Calculated properties

- dissociative electron ionisation of an isolated SiHCl2Br molecule into SiHCl2⁺, atomic bromine and 2 outgoing electrons: B2GP-PLYP-D3(BJ)//ωB97X-D3(BJ) (remark: not checked against measurements) thermochemical reaction threshold ΔE(0 K) 11.68 eV
- amorphous InGaZnO4 (cooled at 270 K/ps), Ga atom (bonded to 4 O; 3.73 Å from the defect) at an O vacancy holding two H (charge +2; as one H on metal and a hydroxyl; the missing O was bonded to 2 In and 2 Ga; nearest metals Ga at 1.8 Å, In at 2.0 Å, Ga at 2.4 Å, In at 2.6 Å and In at 3.7 Å): LAK on r²SCAN geometries (remark: such values missed their lab check; a learned potential made the glass) ⁷¹Ga quadrupolar coupling constant C_Q 17.7 MHz